| Formula | Case | Method | Remark | Result |
|---|---|---|---|---|
| (0001) face of 4H-SiC with one hydrogen atom bonded to every surface silicon atom | etch step (*C)3SiH + HCl(g) → (*C)2SiHCl + *CH (HCl breaking the Si-C back bond), cell area 0.98 nm² | RPBE//r2SCAN+rVV10 | r2SCAN+rVV10 missed its lab check on barriers; on the hexagonally stacked one of this polytype's two terraces | activation barrier relative to the adsorbed reactants 2.97 eV; ΔETS vs. isolated reactants 3.01 eV; Ea,rev 1.29 eV; overall reaction barrier, taken as the greatest climb from any state to one after it 3.01 eV |
| methylated a-SiO₂ (SiOCH model) with 2.8 Si-CH₃ and 1.4 OH per nm² | reaction OH* + BuSH → SBu* + H2O (BuSH = butanethiol), surface cell area 1.45 nm² | optB88-vdW//r2SCAN+rVV10 | r2SCAN+rVV10 missed its lab check on barriers; one patch of a glass that a learned potential made; the slab may have a lower form | activation energy from the adsorbed state 1.78 eV; saddle-point energy relative to the isolated reactants 0.81 eV |
| Si(111) with a full layer of H, one on each top Si atom | etch step (*Si)SiF3 + H2O(g) → *SiH + SiF3(OH)(g) (H2O breaking the last Si-Si back bond; once the site has reacted with 2 HF), 1.15 nm² supercell | ωB97M-V//r2SCAN+rVV10 with a CCSD(T) cluster correction | r2SCAN+rVV10 missed its lab check on barriers; a lower path may exist | activation barrier relative to the adsorbed state 1.81 eV; ΔETS (relative to the separated reactants) 1.60 eV; reverse barrier height referenced to the adsorbed products 3.39 eV |
| β-Si₃N₄ (0001) surface with NH₂ and NH densities of 6.0 and 6.0 nm⁻², respectively | reaction N-H* + SiMe2(NMe2)2 → N-SiMe(NMe2)2* + CH4 (first ligand exchange), 1.50 nm² supercell | HSE06-D3(BJ)//r2SCAN+rVV10 | r2SCAN+rVV10 missed its lab check on barriers | activation barrier relative to the adsorbed state 2.65 eV; energy of the transition state above the separated reactants 2.00 eV; Eb,rev referenced to the adsorbed products 3.38 eV; Ea,overall incl. desorption (largest energy increase from any state to a later one) 2.65 eV |
| bare TiN(100) | reaction [C4H9O3P]H* + MoOCl4 → [C4H9O3P]MoOCl3* + HCl at a full inhibitor layer of butylphosphonic acid (bound by BuPO3H2 → PC4H10O3* + ½ H2; 5.6 per nm²), 1.78 nm² cell | optB88-vdW//r2SCAN+rVV10 | not checked against measurements; from a constrained structure, not a true saddle; its electronic state is in doubt; the adsorbed precursor is ionized, so this holds only at about one per cell | activation energy from the adsorbed state 6.48 eV |
| otherwise H-covered Si0.5Ge0.5(001)-2×1, strained to the lattice of Si (−2.0%) | reaction Si2H6(g) → SiH3* + SiH3* (dissociative adsorption) at the two atoms of one dimer (bare Ge and bare Ge), 2.36 nm² cell | HSE06-D3(BJ)//r2SCAN+rVV10 with a ωB97M-V cluster correction | r2SCAN+rVV10 missed its lab check on barriers; one random arrangement of the alloy | activation barrier relative to the adsorbed state 0.44 eV; energy of the transition state above the separated reactants -0.14 eV; Ea,rev 2.18 eV; effective energy barrier (largest climb from any state to any later state on the path) 0.44 eV |
| bare molybdenum(110) | reaction Hf(NMe2)4 → Hf(NMe2)3* + NMe2* (Hf(NMe2)4 = tetrakis(dimethylamido)hafnium), surface cell area 1.12 nm² | rev-vdW-DF2//r2SCAN+rVV10 | r2SCAN+rVV10 missed its lab check on barriers; a higher saddle may lie on the way | activation energy from the adsorbed state 0.50 eV; saddle-point energy relative to the isolated reactants -2.74 eV |
| O-precovered Ru(0001) (θ = 0.25 ML, hcp hollows, 2×2 structure) | reaction RuCp2 → Ru(C5H5)* + C5H5* (RuCp2 = bis(cyclopentadienyl)ruthenium), surface cell area 1.01 nm² | r2SCAN+rVV10 | this method missed its lab check on barriers; the saddle covers only part of the step | activation energy from the adsorbed state 0.81 eV; saddle-point energy relative to the isolated reactants -0.29 eV |
| Ge(100)-(2×1), with one Br on each dimer atom | etch step (*Ge)2(*GeBr)GeBr + HBr(g) → (*Ge)(*GeBr)GeBr2 + *GeH (HBr breaking the Ge-Ge back bond), 1.28 nm² cell | RPBE//r2SCAN+rVV10 | r2SCAN+rVV10 missed its lab check on barriers; a higher saddle may lie on the way; a lower path may exist | activation barrier relative to the adsorbed reactants 2.29 eV; ΔETS vs. isolated reactants 2.36 eV; Ea,rev 1.02 eV; overall reaction barrier, taken as the greatest climb from any state to one after it 2.36 eV |
| Ag(111) with its terrace covered by 3.5 Br per nm² | etch step *AgBr + *Br → AgBr2(g) (the Ag is an adatom, and takes Br from the terrace), 1.15 nm² supercell | rev-vdW-DF2//r2SCAN+rVV10 | not checked against measurements; another form of the site takes a further ligand with no barrier | E_act 0.03 eV; reverse barrier height referenced to the adsorbed products 0.06 eV |
| amorphous TiO₂ with 4.1 OH per nm² plus the O-MoO₂Cl* groups left by O-H* + MoO₂Cl₂ → O-MoO₂Cl* + HCl | reaction MoO2Cl* + H2 → MoHOCl(OH)*, surface cell area 1.46 nm² | rev-vdW-DF2//r2SCAN+rVV10 | not checked against measurements; one patch of a glass that a learned potential made; the precursor's own reaction is doubtful | activation energy from the adsorbed state 1.54 eV; saddle-point energy relative to the isolated reactants 1.50 eV; ΔE_rxn (separated reactants → adsorbed products) 0.20 eV |
| bare m-ZrO₂(-111) surface | ligand transfer O* + SO2Cl2 → O-SO2Cl* + Cl*, which hands Cl to a top Zr atom (originally bonded to 6 O), 1.33 nm² supercell | ωB97M-V//r2SCAN+rVV10 | not checked against measurements | activation barrier relative to the adsorbed state 0.72 eV; ΔETS (relative to the separated reactants) -0.34 eV; reverse reaction barrier 3.36 eV; overall activation barrier (maximum energy increase from any state to a subsequent one) 0.72 eV |
| hydroxylated (-111) surface of monoclinic HfO₂, bearing 2.3 terminal and 2.3 bridging OH groups per square nanometre | reaction O-H* + Si(nPr)(OMe)3 → O-Si(nPr)(OMe)2* + MeOH (first ligand exchange), 1.31 nm² supercell | ωB97M-V//r2SCAN+rVV10 | r2SCAN+rVV10 missed its lab check on barriers; a lower path may exist | activation barrier relative to the adsorbed state 0.81 eV; energy of the transition state above the separated reactants -1.52 eV; Eb,rev referenced to the adsorbed products 1.49 eV; Ea,overall incl. desorption (largest energy increase from any state to a later one) 1.22 eV |
| Al₂O₃ with an amorphous structure | reaction Al-O + NH3 → Al-NH2 + H-O of one molecule with one Al-O bond, one typical site: 1.91 Å bond, attacked Al with 5 O neighbors, leaving O with 4 Al neighbors, angles to the bond 91°, 92° and 156° | PBE0-D3(BJ) on r2SCAN+rVV10 geometries | barely checked against measurements; a learned potential made the glass; other bonds change too; probably about 0.2 eV too low, to judge by coupled cluster on molecules; the search is unsure in glasses with a metal; includes the molecule's move from another atom, where it may react more easily; the attacked bond doesn't fully break; the starting state may be no true minimum | E_act with respect to the molecule's most favorable state next to the bond 1.62 eV |
| fluorinated wurtzite ZnO(10-10) with 11.9 F/nm² | ligand transfer F* + Al(CH3)3 → CH3* + AlF(CH3)2, which hands CH3 to a top Zn atom (originally bonded to 4 F and 1 O), 1.34 nm² supercell | rev-vdW-DF2//r2SCAN+rVV10 | r2SCAN+rVV10 missed its lab check on barriers; a higher saddle may lie on the way; a lower path may exist; the saddle may be that of another motion; the surface is metastable, as it has a lower form | activation barrier relative to the adsorbed state 0.01 eV; ΔETS (relative to the separated reactants) -0.97 eV; reverse barrier height referenced to the adsorbed products 0.88 eV; Ea,overall (largest rise from any state to a later one, incl. desorption) 1.26 eV |
| bare Co(0001) | reaction aniline → C6H6N* + H* (by C-H scission), 0.84 nm² cell | RPBE//r2SCAN+rVV10 | r2SCAN+rVV10 missed its lab check on barriers | activation energy from the adsorbed state 1.05 eV; saddle-point energy relative to the isolated reactants 1.29 eV |